Simulation summary

PBE+U predicts that triclinic Rb<sub>4</sub>CoO<sub>3</sub> in P-1 has an atomic volume of 24 A^3/atom. DFT-PBE predicts that orthorhombic MnFe<sub>2</sub>Ni in Pmmm (remark: doubtful) has a N(E) within ~0.2 eV of E<sub>F</sub> of 0.926 states/eV per atom, a mean Fermi velocity ⟨v<sub>F</sub>⟩ of 2.942 10⁵ m/s, a spin polarisation of the electronic states near the Fermi level of -14.73 % and a largest local spin magnetic moment μ<sub>spin</sub> of 2.181 Bohr magnetons.